Compound  System  Theory  Remark  Result
AlN  (Hf_Al–Ca_Al) defect complex, charge +1, spin 1/2, about C1 symmetry, nucleus: N with 4 Al at 1.85 to 1.90 Å, 2.76 Å from the atom with the most spin  HSE  -  smallest-magnitude principal value of the ¹⁴N hyperfine tensor 0.70 MHz; principal component of A(¹⁴N) with the second-largest magnitude 0.72 MHz; largest-magnitude principal value of the ¹⁴N hyperfine tensor 12.1 MHz; core-polarization contribution to the ¹⁴N isotropic hyperfine coupling constant -3.63 MHz
amorphous InGaZnO4 of low density (4.75 g/cm³)  O atom (neighbours Zn at 2.03 Å (which has 4 O), In at 2.06 Å (3 O), In at 2.08 Å (5 O); 5.52 Å from the defect) at an O vacancy holding one H (charge 0; as H on metal; the missing O was bonded to 1 In, 1 Ga and 1 Zn; nearest metals In at 2.1 Å, Zn at 2.1 Å, Ga at 3.0 Å, Ga at 3.5 Å and Zn at 3.7 Å)  HSE06 on r2SCAN geometries  a learned potential made the glass; this form is never the stable one in HSE06  s-projected atomic spin population (PAW sphere) 0.008 electrons; p spin population ρp inside the atom's PAW sphere 0.109 electrons
(101) surface of α-cristobalite SiO₂ bearing 2.4 trimethylsiloxy and 2.4 OH groups per square nanometer  C atom (in a molecule with no bond to the surface; bonded to 3 H and O; one of 3 alike) of intact adsorbed Si(nPr)(OMe)3, surface coverage 0.61 nm⁻²  PBEsol ΔSCF on r2SCAN+rVV10 geometries  not checked against measurements; one of several forms of this termination  core-level C 1s binding-energy shift (relative to C bonded to 3 H and O in gaseous Si(nPr)(OMe)3, a mean over 3 such atoms) -1.00 eV
m-HfO₂  (Lu_Hf–La_Hf) defect complex, charge -1, spin 1/2, about C1 symmetry, nucleus: Hf with 7 O at 2.01 to 2.32 Å, 2.07 Å from the atom with the most spin  HSE  this charge is never the stable one  N↑ − N↓ in the atom's Voronoi cell -0.015 electrons; s-projected spin magnetization within the atom's PAW sphere -0.001 electrons; p contribution to the site's PAW-sphere spin magnetisation -0.001 electrons; d contribution to the site's PAW-sphere spin magnetisation -0.015 electrons